First-principles data

Within ωB97X-D3(BJ), the gas-phase ligand exchange Rh(acac)(cod) + SiH2Cl2 → Rh(cod)Cl + SiH2ClOC(CH3)(CHC(CH3)(O)) (acac: acetylacetonate, cod: 1,5-cyclooctadiene) is found to have a d(Rh-O) for the reacting bond of reactant 1 of 2.05 Å, a Mayer bond order of the reacting Rh-O bond in the first reactant of 0.70, a Rh partial charge in the first reactant (Hirshfeld scheme) of 0.34 e, a R_Si–Cl (reacting bond in reactant 2) of 2.04 Å, a MBO of the reacting Si–Cl bond in reactant 2 of 1.18 and a silicon partial charge in reactant 2 (Hirshfeld scheme) of 0.35 e. Within optB86b-vdW, a 5-layer stack of BN in Ab Ca Ab Ca Ac stacking (site letters run upward through the stack, cations lowercase and anions uppercase) (remark: not checked against measurements) is found to have an average electrostatic potential at the atoms of layer 2 relative to those of layer 1 (layers numbered from the bottom) of -112.4 mV, an average electrostatic potential at the atoms of layer 3 relative to those of layer 2 (layers numbered from the bottom) of 135.4 mV, an average electrostatic potential at the atoms of layer 4 relative to those of layer 3 (layers numbered from the bottom) of -137.6 mV and an average electrostatic potential at the atoms of layer 5 relative to those of layer 4 (layers numbered from the bottom) of -26.0 mV. Within rev-vdW-DF2, an ordered monolayer of the thiol C6H5F9S (R-SH → RS* + ½ H2, R = 1H,1H,2H,2H-perfluorohexyl) on unmodified silver (111) (3.47 molecules/nm², 1 per cell) (remark: not checked against measurements) is found to have a Φ_bare of 4.76 eV. Within ωB97X-D3(BJ), gaseous MgS⁺ (doublet, cation of: magnesium monosulfide) is found to have a distance between Mg and S of 2.223 Å. An F atom (bonded to Al of the surface) of intact adsorbed NF3 on Al2O3 (amorphous, 7.2 surface F per nm²) (surface coverage 0.90 nm⁻²) was studied in HSE06 ΔSCF on r²SCAN+rVV10 geometries (remark: its lab check passed, but had no case like this; one small patch, and a learned potential made the glass; the surface is metastable, as it has a lower form; partly dissociated, with a bond stretched by over 18%; at best metastable, as a reacted form is lower; less sure, as electrons probably drifted into a level that the hole pulls down), where its F 1s binding energy (referenced to the vacuum level of the adsorbate-free surface, calibrated to one measured line) equals 692.84 eV. an m-Hf0.5Zr0.5O2 (111) slab in vacuum (P21/c, 5 cation layers) (Hf and Zr on alternating planes, each surface covered with 3 H2O per 49 Å² cell) was studied in r²SCAN+rVV10 (remark: not checked against measurements; sensitive to the arrangement of H), where its cation layer 1–2 spacing change vs. bulk (layer 1 on the higher-E_vac side) equals 0.3 %, its cation layer 2–3 spacing change vs. bulk (layer 1 on the higher-E_vac side) equals 0.2 %, its cation layer 3–4 spacing change vs. bulk (layer 1 on the higher-E_vac side) equals 0.1 % and its cation layer 4–5 spacing change vs. bulk (layer 1 on the higher-E_vac side) equals 0.4 %. the asymmetric 52.2° grain boundary (5 -11 3)/(-5 -9 7) (Σ31) in CsCl-type NiAl was studied in RPBE (remark: not checked against measurements; may depend on the cell's size), where its specific grain boundary energy equals 1.05 J/m^2. Within RPBE//rev-vdW-DF2, the reaction Ru(C6H6)(chd)* + O* → Ru(cyclo[CH2CHCHCHCHCH])(C6H6)* + OH* on Ru(0001) precovered with 5.0 O per nm² (1.59 nm² cell, chd: 1,3-cyclohexadiene) (remark: the clean surface's cell may differ in width) is found to have a coverage-induced shift of the transition-state energy from its clean-surface value, both relative to the gas phase of 0.01 eV. Hf(NMe2)4 adsorbed on amorphous Si3N4 with 4.3 NH2 and 4.3 NH per nm² (adsorbed as the whole molecule, 0.86 per square nanometre) was studied in r²SCAN+rVV10 (remark: one small patch, and a learned potential made the glass; the surface is metastable, as it has a lower form; a bond of the surface opens), where its shortest Hf_ads–N_surf bond distance equals 2.33 Å, its shortest N_ads–Si_surf bond distance equals 1.83 Å, its largest adsorption-induced change in Hf-N bond length equals 0.329 Å, its largest adsorption-induced change in C-N bond length equals 0.038 Å and its largest adsorption-induced change in C-H bond length equals -0.013 Å. HCHO(ads) → HCO(ads) + H(ads) on Ir(111) at a CH precoverage of 3.9 nm⁻² (lateral cell area: 1.03 nm²) was studied in optB88-vdW//rev-vdW-DF2 (remark: not checked against measurements), where its reaction energy with each species adsorbed separately equals -0.53 eV. Within DFT-r2SCAN, 4H-SiC:P (P63mc, 0.781% of C sites, [P] = 3.8×10²⁰ cm⁻³) (neutral impurity under periodic boundary conditions, cubic-like (k) site surrounded by 4 Si, site-symmetry group 3m, cell held at the undoped r2SCAN lattice, without spin-orbit coupling) (remark: the same calculation in HSE06 missed its lab check; another form is close in energy, and other methods may prefer it; the mass is rough, as the band is strongly mixed) is found to have an optical (conductivity) effective mass of electrons of 0.409 mₑ and an intraband plasma frequency of 1.13 eV. monoclinic (P21/c) HfO2 with Si on 6.25% of the cation sites, with the dopants filling adjacent cation planes in turn, normal to the polar phase's c axis (stress-free, Hf30Si2O64 cell) was studied in DFT-r2SCAN, where its mean static relative permittivity at constant strain equals 17.2, its smallest principal value of εr^S (static) equals 14.5, its ε2^S (static, ε1^S ≤ ε2^S ≤ ε3^S, principal values) equals 17.3 and its highest principal component of the static clamped-strain permittivity equals 19.9. Within PBEsol on r²SCAN geometries, amorphous Ru50Zr50 with one added Ir atom (starting positions at the largest voids, after relaxation, mean over sites) (remark: not checked against measurements; a learned potential made the glass) is found to have a solution energy relative to bulk Ir of -0.87 eV and a solution energy at the saddle point of the lowest-barrier hop, relative to bulk Ir of 0.35 eV. Within transition-state theory on r²SCAN+rVV10, the reaction HfCl4 → HfCl3* + Cl* on bare Mo(110) (1.12 nm² cell, gas at 10 Pa) (remark: this method missed its lab check on sticking probabilities; an unconfirmed saddle; the product is barely a minimum; with estimated vibrations) is found to have a decadic logarithm of the reverse reaction rate constant, k in s⁻¹, at 250 °C of 12.7. Within rev-vdW-DF2, Co(CH2CHCH2)(CO)2 adsorbed on the CO-precovered (3.8 nm⁻²), Co/Si-terminated CoSi(100) surface (lateral cell area: 1.56 nm²) (remark: this method missed its lab check on clean surfaces; an adsorbed state may be short-lived; the clean surface's cell may differ in width) is found to have a ΔΔE_ads vs. clean surface (positive = weaker binding) of -0.07 eV. Within LAK on r²SCAN geometries, a Ga atom (bonded to 4 O at 1.82 to 1.91 Å) in gallium zinc oxide (amorphous, 1 Ga per 5 Zn) (undefected host, quenched structure no. 1) (remark: such values missed their lab check; a learned potential made the glass) is found to have a NQCC C_Q for Ga-71 of 17.7 MHz. the gas-phase dissociative electron attachment e⁻ + Nb(NtBu)Cl2 → Nb(NtBu)Cl⁻ + Cl was studied in B2GP-PLYP-D3(BJ)//ωB97X-D3(BJ) (remark: not checked against measurements; a ground state's spin is unsure), where its thermodynamic energy threshold E_thr at 0 K equals 3.73 eV. The reaction MoOF4 → MoOF3* + F* on TiN(100) (clean surface) (slab cell with a surface area of 1.16 nm²) was studied in RPBE//r²SCAN+rVV10 (remark: not checked against measurements), where its reaction energy with the products still adsorbed, referenced to the separated reactants equals -3.05 eV. The reaction Si-O + H2O → Si-OH + H-O of one molecule with one Si-O bond in amorphous CaMgSi2O6 (at one 1.62 Å bond picked as typical, with the attacked Si bonded to 4 O, and the leaving O to 1 Si and 2 Ca at angles of 94° and 108° to the bond, at the transition state) was studied in r²SCAN+rVV10 (remark: a learned potential made the glass; other bonds change too; the highest of 2 saddles; a higher saddle may lie on the way), where its imaginary wavenumber ν̃‡ with the spectator glass atoms fixed equals 767 cm^-1, its distance between the attacked Si and the leaving O equals 1.70 Å, its Si–O distance (attacked atom to the molecule's O) equals 2.24 Å, its d(O_molecule–H_transferred) equals 1.37 Å and its distance between the leaving-group oxygen and the transferring hydrogen equals 1.12 Å. Within transition-state theory on PBE0-D3(BJ) on r²SCAN+rVV10 geometries, one Kr atom in organosilicate glass (SiCOH) with two methyl groups to three Si (modelled as Si27C18O45H54) (remark: not checked against measurements; the glass is a bond-switching model; uncertain by an order of magnitude or more; a real film may be far more permeable; in some cells one of the path's saddles is unconfirmed, so the barrier may be too low) is found to have a log10 of the permeation coefficient in mol/(m·s·Pa) (low-pressure limit, 25 °C, median of 5 cells) of -18.8, a log10 of the permeation coefficient in mol/(m·s·Pa) (low-pressure limit, 200 °C, median of 5 cells) of -17.0 and a log10 of the permeation coefficient in mol/(m·s·Pa) (low-pressure limit, 400 °C, median of 5 cells) of -16.1. Within optB88-vdW//rev-vdW-DF2, Al(C2H5)F2 adsorbed on Al-terminated γ-TiAl(110) (remark: the same calculation in rev-vdW-DF2 missed its lab check on binding energies) is found to have a harmonic Gibbs free energy of adsorption at 10 Pa and 200 °C of -0.63 eV, a harmonic Gibbs free energy of adsorption at 10 Pa and 300 °C of -0.35 eV and a harmonic Gibbs free energy of adsorption at 10 Pa and 400 °C of -0.08 eV. Within CCSD(T)//ωB97X-D3(BJ), the gas-phase ion-pair formation e⁻ + C3H8 → iPr⁺ + H⁻ + e⁻ (parent molecule: propane) (remark: not checked against measurements) is found to have a thermodynamic energy threshold E_thr at 0 K of 10.85 eV. Within r²SCAN+rVV10, the reaction [C4H9S]* + Hf(OtBu)4 → OtBu* + [C4H9S]Hf(OtBu)3 (Hf(OtBu)4 = tetrakis(tert-butoxo)hafnium) at a full inhibitor layer of butanethiol (bound by BuSH + OH* → C4H9S* + H2O; 3.3 per nm²) on amorphous HfO2 with 6.7 OH per 100 Å² of surface (slab cell with a surface area of 1.19 nm²) (remark: not checked against measurements; crowded by its periodic images; from a constrained structure, not a true saddle; one patch of a glass that a learned potential made) is found to have a barrier height measured from the adsorbed state of 1.85 eV. A full inhibitor layer of benzotriazole (bound by benzotriazole → C6H4N3* + ½ H2) on bare Cu(111) slab (surface cell area 1.48 nm², 4.7 molecules nm⁻²) was studied in r²SCAN+rVV10 (remark: this method missed its lab check on layers' densities and losses), where its mean ΔEr per molecule equals -1.23 eV and its adsorption reaction energy of the weakest-bound molecule in the layer (negative = exothermic) equals -1.00 eV.